β-germanium nitride (space group P63/m) | DFT-PBE | formation enthalpy -0.03 eV/atom [experiment: Ge3N4 (phase not stated): formation enthalpy -15.1 kcal/mol (298 K)]
Fe4GaS8 (space group F-43m) | PET-OMat-S (machine-learned potential) (remark: not the ground state) | formation enthalpy -0.43 eV/atom
barium strontium tin oxide Ba2SrSn3O9 (space group Cmmm) | MACE-MPA-0 (machine-learned potential) | formation enthalpy -2.33 eV/atom
HfGeO4 (hafnium germanate) (space group P-4m2) | DFT-PBEsol (remark: doubtful: it includes the strain energy of another functional's geometry) | formation enthalpy -2.45 eV/atom
As2Te (space group P4/nmm) | MACE-MPA-0 (machine-learned potential) (remark: doubtful: it includes the strain energy of another functional's geometry) | formation enthalpy 0.06 eV/atom
CuFeI4 (space group Cm) | rev-vdW-DF2 | formation enthalpy -0.37 eV/atom
ruthenium titanium silicide RuTiSi4 (space group R-3m) | MACE-MPA-0 (machine-learned potential) | formation enthalpy -0.31 eV/atom
ordered W0.75Mo0.25Te2 (space group Pm) | PET-OMat-S (machine-learned potential) (remark: doubtful: it includes the strain energy of another functional's geometry) | formation enthalpy -0.11 eV/atom